Task: estimate the GGA-PBEsol result for InGaZnO4 [R3m, No. 160] (under uniaxial strain of -3% in the [0001] direction).
Answer: a-axis length 3.352 Å, lattice parameter c 25.03 Å, D_calc 6.420 g/cm³, mean NN distance 1.971 Å, shortest bond length from O to its first coordination sphere 1.915 Å and maximum first-shell O–neighbour separation r_max 2.196 Å
Experimentally, InGaZnO4 (R-3m) has a density of 6.1 g/cm³ (single crystal, epitaxial film, X-ray reflectivity).